Formula	Symmetry	Case	Theory	Remark	Result
Ti₃HfC₃Si	R3m, #160	uniaxial ε_[0001] = +1%, ε⊥ = 0	PBEsol	-	density of states within about 0.2 eV of the Fermi level 0.302 states/eV per atom; energy relative to the unstrained cell 1.348 meV/atom; uniaxial stress, positive in tension 3.473 GPa
Hf₄FeCu₃ intermetallic	Pmmm, #47	-	PBEsol	-	energy of formation -0.18 eV/atom
FeZr₂Ga₂ intermetallic	P4/mbm, #127	-	rSCAN	doubtful: it includes the strain energy of another functional's geometry	energy of formation -0.47 eV/atom
Ca2Co2CuO5	Amm2	+1% biaxial strain in the (001) plane	r²SCAN	doubtful	density of states within about 0.2 eV of the Fermi level 0.246 states/eV per atom; spin polarisation near the Fermi level -50.00 %
YPt₂Pb intermetallic	P6₃/mmc, #194	-	PBEsol	-	energy of formation -0.78 eV/atom
NbMn4Co	F-43m	-	HSE06	doubtful: the cell isn't fully relaxed	energy of formation 0.32 eV/atom
MgPd₃ intermetallic	Pmmn, #59	at 12 gigapascals	PBEsol	-	volume 14.0 Å³/atom
RhBaSO₆	P312, #149	-	PBEsol	-	density of states within about 0.2 eV of the Fermi level 0.543 states/eV per atom; spin polarisation near the Fermi level -53.82 %; largest spin moment on one atom 0.496 μB
AgH4WNSe4	I-4	-	mBJ	-	calculated band gap 1.62 eV
Nb₅MnPt₄ intermetallic	P4/mmm, #123	-	r²SCAN	-	density 13.60 g/cm³; mean distance to the nearest neighbour 2.766 Å; lattice constant a 2.844 Å; lattice constant c 19.62 Å; mean distance from the Pt site to its 12 nearest neighbours 2.860 Å
lithium silver vanadium fluoride LiAgVF₆	P312, #149	-	r²SCAN	-	largest spin moment on one atom 1.136 μB
lead magnesium tin telluride Pb₂MgSnTe₄	R3m, #160	keeping the Pb₂CdSnTe₄ lattice	AM05	-	calculated band gap 0.34 eV
TiCoAgAl intermetallic	I4̄m2, #119	-	HSE12s	doubtful: it relaxed to a cell whose proportions differ from the given one's by over 8%	elastic constant C13 108.0 GPa; elastic constant C33 139.1 GPa; elastic constant C44 46.87 GPa; Poisson's ratio (Hill average) 0.369; longitudinal speed of sound in a polycrystal 4.737 km/s; transverse speed of sound in a polycrystal 2.159 km/s
SnHgSeTe	Amm2, #38	keeping the PbSnSeTe lattice	HISS	-	calculated band gap 0.00 eV
Pd2AuTl	P42/mmc	-	PBEsol	-	volume 16.9 Å³/atom
CuAlF6	P-3	-0.8% biaxial strain in the (0001) plane	MACE-MPA-0+D3(BJ) (machine-learned potential)	-	volume 11.4 Å³/atom